PbIn in R-3m, lattice fixed to that of HgIn
functional: DFT (PBEsol)
(ρλ)_ab: 7.176 10⁻¹⁶ Ω m²
ρ × λ parallel to the c axis: 6.125 10⁻¹⁶ Ω m²